{"formula": "KCdCl3", "sg": "No. 62", "xc": "r²SCAN+rVV10 shifted to the HSE06 gap", "direct-transition absorption onset at α = 1 × 10⁴ cm⁻¹ [eV]": 5.26, "calculated absorption onset energy minus bandgap [eV]": 0.19, "direct-transition absorption onset at α = 10 × 10⁴ cm⁻¹ [eV]": 5.92, "α_dir(589 nm) [per μm]": 0.00, "ideal PCE at 0.5 μm absorber thickness (direct transitions only) [%]": 0.0}
{"formula": "Rb2PdI3F", "sg": "Amm2", "xc": "HSE06", "calculated band gap [eV]": 1.54}
{"formula": "NiPdZnIn", "sg": "No. 216", "xc": "r²SCAN", "Re εr at 633 nm wavelength": -1.1, "imaginary part of the relative permittivity at 633 nm": 9.1}
{"formula": "SrAl3Si", "sg": "I4mm", "xc": "r²SCAN", "Sr 4d partial density of states at the Fermi level per eV per Sr atom": 0.35, "Al 3p partial density of states at the Fermi level per eV per Al atom": 0.20, "Si 3p partial density of states at the Fermi level per eV per Si atom": 0.20}
{"formula": "CaNi4Ge2", "sg": "P42/mnm", "xc": "r²SCAN", "ρλ figure of merit along the worst transport axis [×10⁻¹⁶ Ω m²]": 23.4}
{"formula": "GdTbAg2Se4", "sg": "No. 35", "xc": "r²SCAN shifted to the HSE06 gap", "long-wavelength refractive index": 2.75, "optical dielectric constant": 7.57, "n(589 nm)": 3.09, "long-wavelength refractive-index anisotropy": 0.085, "refractive-index anisotropy at 589 nm": 0.055, "direct-transition absorption onset at α = 1 × 10⁴ cm⁻¹ [eV]": 2.31}
{"formula": "Ag2Zn(CO3)2", "sg": "No. 148", "xc": "r²SCAN", "bulk elastic modulus [GPa]": 99}
{"formula": "LaCu2Sb2O4S2", "sg": "No. 139", "xc": "r²SCAN+rVV10", "Drude plasma energy ħΩ_p [eV]": 1.79, "√⟨v_F²⟩ [×10⁵ m/s]": 2.84, "product of resistivity and mean free path [×10⁻¹⁶ Ω m²]": 46.5, "lowest plasma frequency ωp [eV]": 0.48, "largest intraband plasma frequency [eV]": 2.17, "electrical resistivity times electron mean free path (ρ·λ) for transport along the best axis [×10⁻¹⁶ Ω m²]": 32.3}
{"formula": "La2VIr3P4", "sg": "No. 115", "xc": "r²SCAN", "Ir 5d orbital occupancy per atom": 8.0, "centroid of the occupied Ir 5d PDOS (EF = 0) [eV]": -3.38, "P 3p orbital occupancy per atom": 3.5, "centroid of the occupied P 3p PDOS (EF = 0) [eV]": -4.64}
{"formula": "HfCrAl5", "sg": "No. 123", "xc": "r²SCAN", "Fermi-level density of states g(EF) in the presence of SOC [per eV per atom]": 0.37, "atomization energy per atom with SOC [eV atom⁻¹]": 4.14}
{"formula": "TaNi14Zn", "sg": "No. 123", "xc": "r²SCAN", "formation enthalpy [eV atom⁻¹]": -0.08}
{"formula": "Ca2NpO4", "sg": "No. 55", "xc": "r²SCAN", "magnitude of ms(Np) with SOC [μ_B]": 2.41}
{"formula": "GaSe2", "sg": "No. 2", "xc": "r²SCAN+rVV10", "electron effective mass me* (7° off the b-axis) [mₑ]": 0.24, "conduction-band effective mass at 11° from [10−1] [mₑ]": 1.2, "me* (26° from a*) [mₑ]": 1.4}
{"formula": "TaVMo6", "sg": "No. 65", "xc": "r²SCAN", "ε2 at 0.5 eV excluding the intraband (Drude) term": 50, "ε2 at 0.75 eV excluding the intraband (Drude) term": 29, "ε2 at 1 eV excluding the intraband (Drude) term": 35, "ε2 at 1.25 eV excluding the intraband (Drude) term": 37, "ε2 at 1.5 eV excluding the intraband (Drude) term": 33, "ε2 at 2 eV excluding the intraband (Drude) term": 27}
{"formula": "C3H3CsN2O3S", "sg": "No. 14", "xc": "r²SCAN+rVV10", "Vzz(Cs) [×10²¹ V/m²]": -3.68, "Cs quadrupolar asymmetry parameter ηQ": 0.93, "modulus of the cesium nuclear quadrupole coupling e²Qq/h [MHz]": 0.306, "highest-frequency Cs NQR line [MHz]": 0.059, "Vzz(S) [×10²¹ V/m²]": -0.99, "S quadrupolar asymmetry parameter ηQ": 0.58}
{"formula": "HoMoB4", "sg": "No. 55", "xc": "r²SCAN", "Ho 5d orbital occupancy per atom": 2.0, "Ho 5d-band center vs. VBM (occupied states) [eV]": -3.68, "Mo 4d orbital occupancy per atom": 5.0, "Mo 4d-band center vs. VBM (occupied states) [eV]": -3.10, "B 2p orbital occupancy per atom": 2.5, "B 2p-band center vs. VBM (occupied states) [eV]": -4.25}
{"formula": "Sr2Cu4AgAs3", "sg": "P-4m2", "xc": "r²SCAN", "mean Bader charge on strontium atoms [e]": 1.41, "mean Bader charge on copper atoms [e]": 0.04, "mean Bader charge on silver atoms [e]": -0.22, "mean Bader charge on arsenic atoms [e]": -0.92}
{"formula": "RbPtP", "sg": "P-6m2", "xc": "r²SCAN+rVV10", "average atomic basin volume of rubidium from Bader analysis [Å^3]": 26.4, "average atomic basin volume of platinum from Bader analysis [Å^3]": 27.3, "average atomic basin volume of phosphorus from Bader analysis [Å^3]": 21.6}
{"formula": "ScNbCoRu", "sg": "No. 99", "xc": "r²SCAN", "single-crystal elastic constant C11 [GPa]": 288, "single-crystal elastic constant C12 [GPa]": 118, "single-crystal elastic constant C13 [GPa]": 95.0, "single-crystal elastic constant C33 [GPa]": 241, "single-crystal elastic constant C44 [GPa]": 74.6, "single-crystal elastic constant C66 [GPa]": 75.8}
{"formula": "C21H14O2Se", "sg": "P1", "xc": "r²SCAN+rVV10 shifted to the HSE06 gap", "long-wavelength refractive index": 1.91, "optical dielectric constant": 3.64, "n(589 nm)": 2.00, "long-wavelength refractive-index anisotropy": 0.332, "refractive-index anisotropy at 589 nm": 0.428, "V-number": 11}
{"formula": "GdCu4Au", "sg": "F-43m", "xc": "r²SCAN", "Vzz(Gd) [×10²¹ V/m²]": 0.00, "Vzz(Cu) [×10²¹ V/m²]": -3.96, "Cu quadrupolar asymmetry parameter ηQ": 0.00, "modulus of the copper nuclear quadrupole coupling e²Qq/h [MHz]": 21.1, "highest-frequency Cu NQR line [MHz]": 10.5, "Vzz(Au) [×10²¹ V/m²]": 0.00}
{"formula": "ScZrIrZn", "sg": "No. 216", "xc": "r²SCAN", "Sc 3d partial density of states at the Fermi level per eV per Sc atom": 0.34, "Zr 4d partial density of states at the Fermi level per eV per Zr atom": 0.71, "Ir 5d partial density of states at the Fermi level per eV per Ir atom": 0.17, "Zn 3d partial density of states at the Fermi level per eV per Zn atom": 0.010}
{"formula": "Rb6Ti2O7", "sg": "P21/c", "xc": "r²SCAN", "energy above the convex hull [meV per atom]": 0.0, "energy of cohesion [eV atom⁻¹]": 4.64, "density [g cm⁻³]": 3.75}
{"formula": "Rb3LaTb2Se6", "sg": "No. 12", "xc": "r²SCAN+rVV10", "remark": "4f levels left out", "calculated band gap [eV]": 2.35}
{"formula": "Cu3Mo2O10", "sg": "No. 14", "xc": "r²SCAN", "Cu 3d orbital occupancy per atom": 9.0, "Cu 3d-band center vs. VBM (occupied states) [eV]": -2.79, "Mo 4d orbital occupancy per atom": 3.4, "Mo 4d-band center vs. VBM (occupied states) [eV]": -4.69, "O 2p orbital occupancy per atom": 4.8, "O 2p-band center vs. VBM (occupied states) [eV]": -3.31}
{"formula": "CaFeSn(PO4)3", "sg": "No. 161", "xc": "r²SCAN+U shifted to the HSE06 gap", "no(589 nm)": 1.69, "n (E ∥ c, λ = 589 nm)": 1.71}
{"formula": "La6CuTe5", "sg": "No. 12", "xc": "r²SCAN+rVV10", "mean Bader charge on lanthanum atoms [e]": 1.48, "mean Bader charge on copper atoms [e]": -1.81, "mean Bader charge on tellurium atoms [e]": -1.41}
{"formula": "Y5Ir2Zn", "sg": "No. 140", "xc": "r²SCAN", "free-carrier plasma energy without interband screening [eV]": 2.56, "lowest bare plasma energy over all polarisations [eV]": 2.39, "first (lowest) plasmon energy [eV]": 12.71, "−Re(ε)/Im(ε) at a wavelength of 633 nm": 0.29, "opaque-surface solar absorptance α_sol [%]": 39, "visible light transmission (VLT) through a 10 nm film [%]": 27}
{"formula": "SrB2Se4", "sg": "No. 9", "xc": "r²SCAN", "hole eff. mass (9° from [101]) [mₑ]": 1.2, "hole effective mass along [010] [mₑ]": 1.4, "hole eff. mass (5° from [10−1]) [mₑ]": 3.6}
{"formula": "ordered Ti2Ga0.5Al0.5O", "sg": "No. 187", "xc": "r²SCAN", "ratio of absorption cross-section to particle volume for a small sphere suspended in water at wavelengths of 400 to 700 nm [μm²/μm³]": 16, "ratio of absorption cross-section to particle volume for a small sphere suspended in water at wavelengths of 700 to 1350 nm [μm²/μm³]": 3.9}
{"formula": "Ca2SnSbO6", "sg": "No. 11", "xc": "r²SCAN", "visible light transmission (VLT) through a 10 nm film [%]": 78, "hyperbolic window width [eV]": 1.02, "average interband ε₂ between 800 and 2500 nm": 0.02}
{"formula": "C20H24N2O6", "sg": "P-1", "xc": "r²SCAN+rVV10", "nearest-neighbour H–O distance [angstrom]": 1.03, "nearest-neighbour C–H distance [angstrom]": 1.08, "nearest-neighbour C–O distance [angstrom]": 1.22, "nearest-neighbour C–N distance [angstrom]": 1.33, "closest C–C contact distance [angstrom]": 1.39}